{"compound": "Zr₄Ni", "space_group": "I4/mmm, tetragonal", "method": "SOGGA", "calculated band gap [eV]": 0.00}
{"compound": "Sr₂Lu₂O₅", "space_group": "P4/mmm, tetragonal", "method": "MACE-MPA-0 (machine-learned potential)", "lowest optical phonon at the zone centre (negative if imaginary) [cm⁻¹]": -87.46}
{"compound": "Co₂RhNi₂Al₅", "space_group": "P4mm, tetragonal", "method": "PBEsol", "remark": "doubtful", "density of states within about 0.2 eV of the Fermi level [states/eV per atom]": 0.534, "spin polarisation near the Fermi level [%]": -0.17, "largest spin moment on one atom [μB]": 0.336}
{"compound": "Pb₃CdSe₄", "space_group": "Amm2, orthorhombic", "system": "under an applied pressure of 4 GPa", "method": "r²SCAN+rVV10", "onset of strong absorption (10 per μm) [eV]": 1.679, "reflectance at 589 nm [%]": 48.47, "refractive index at 193 nm": 1.158, "extinction coefficient at 193 nm": 1.981}
{"compound": "ZrNi2Cd3", "space_group": "P6/mmm", "method": "vdW-DF2", "density of states within about 0.2 eV of the Fermi level [states/eV per atom]": 0.857}
{"compound": "Y₃MnAl₃SiGe", "space_group": "P6̄, hexagonal", "system": "collinear AFM, moments changing sign from one (0001) plane to the next", "method": "HISS", "calculated band gap [eV]": 0.00}
{"compound": "GeBi2Te4", "space_group": "R-3m", "system": "-3.6% uniaxial strain along [11-20], other dimensions held", "method": "GFN1-xTB (tight binding)", "energy relative to the unstrained cell [meV/atom]": 12.02, "uniaxial stress, positive in tension [GPa]": -3.917}
{"compound": "ScCoTiSi₂", "space_group": "C2/m, monoclinic", "system": "biaxially strained by +3% in the (100) plane", "method": "r²SCAN", "density of states within about 0.2 eV of the Fermi level [states/eV per atom]": 0.613, "energy relative to the unstrained cell [meV/atom]": 22.55, "mean in-plane stress, positive in tension [GPa]": 7.955}